DFT results

| Crystal | Space group | System | Functional | Result |
|---|---|---|---|---|
| ScIrS3 | P-1 | - | r2SCAN+rVV10 | volume 19.0 Å³ per atom |
| BiGa3O6 | P2_12_12_1, no. 19 | ISPIN = 1 | r2SCAN+U+rVV10 | formation energy -1.94 eV per atom |
| TiTcO4 | P2_1/c, no. 14 | - | DFT (r2SCAN) | bulk modulus 236 GPa |
| CrZn3P4 | I-42m, no. 121 | - | r2SCAN+rVV10 | density 4.02 g/cm³; energy above competing phases 324 meV/atom; cohesive energy 2.90 eV/atom; states at Fermi level 0.35 per eV per atom |